amorphous Ga-Zn mixed oxide with a molar Ga-to-Zn ratio of 5:1, Ga atom (bonded to 5 O at 1.87 to 2.18 Å), defect-free quenched configuration #4 | HSE06 on r²SCAN geometries (remark: such values missed their lab check; a learned potential made the glass) | quadrupole coupling C_Q of ⁷¹Ga: 22.7 MHz
amorphous Ga-Zn oxide (Ga:Zn = 1:1), Ga atom (neighbours O at 1.81, 1.88, 1.90 and 2.25 Å; H at 1.66 Å; nearest metal Zn at 2.75 Å; 1.66 Å from the defect) at an O vacancy holding one H (charge -1; as H on metal; the missing O was bonded to 2 Ga and 1 Zn; nearest metals Zn at 1.7 Å, Ga at 1.9 Å, Zn at 2.5 Å, Zn at 3.0 Å and Ga at 3.1 Å) | DFT (r2SCAN) (remark: such values missed their lab check; a learned potential made the glass; metals trap two of the electrons; includes a lasting rearrangement of the glass) | quadrupole coupling C_Q of ⁷¹Ga: -17.8 MHz | field-gradient asymmetry η: 0.13
a-In–Ga–Zn–O with cation ratio In:Ga:Zn = 1:4:1, Ga atom (bonded to 4 O; 3.80 Å from the defect) at an O vacancy (charge +2; the missing O was bonded to 2 Ga and 1 Zn; nearest metals Ga at 1.6 Å, Ga at 2.4 Å, Zn at 2.7 Å, Ga at 3.0 Å and Ga at 3.5 Å) | DFT (r2SCAN) (remark: such values missed their lab check; a learned potential made the glass; includes a lasting rearrangement of the glass; the sign means little, as η is near 1) | quadrupole coupling C_Q of ⁷¹Ga: -17.4 MHz | field-gradient asymmetry η: 0.96